- InGaZnO4 in P2/m, #10, gallium-site vacancy paired with zinc on the gallium site, with its cations ordered, net spin 4 μB at charge +2 and 3 μB at charge +1: HISS (remark: the same atoms are lower as another defect; this method missed its lab check) transition level above valence band (+2/+1) 0.68 eV, transition level below conduction band (+2/+1) 3.37 eV
- Ga-site As in free-standing GaSe single layer: r²SCAN+rVV10 (remark: such values missed their lab check) transition level above valence band (0/-1) 2.05 eV, transition level below conduction band (0/-1) 0.54 eV, transition level relative to the vacuum level (0/-1) -4.03 eV
- F on Te's site in free-standing monolayer 2H-WTe2: HSE06 (remark: a charge is only barely stable; such values missed their lab check) transition level above valence band (0/-1) 1.38 eV, transition level below conduction band (0/-1) 0.15 eV, transition level relative to the vacuum level (0/-1) -3.62 eV
- MgAl2O4 spinel in Fd-3m, W on Al's site: G0W0 from r²SCAN + r²SCAN relaxation energies (remark: spin-orbit coupling matters here, and is left out; less sure for a partly filled d or f shell; an unsure finite-size correction; the host's gap may be too narrow; not converged with the cell's size; not checked against measurements) transition level above valence band (+3/+2) 2.56 eV